According to HSE06 ΔSCF, a Si atom (bonded to 1 O at 1.62 Å, 1 H at 1.69 Å and 2 Si at 2.34 to 2.38 Å; bonded to the added H; 1.0 Å into the Si from the interface) at interstitial H (charge +1; 1.9 Å into the Si from the interface) in a stack of Si(001) with an overlayer of SiO2 (model 2) (remark: atoms' shifts narrowly missed their lab check; one small model of the interface; the frozen core made Si's shifts 12% too large in test molecules) has a Si 2p core-level shift relative to the mean binding energy inside defect-free Si of 2.42 eV.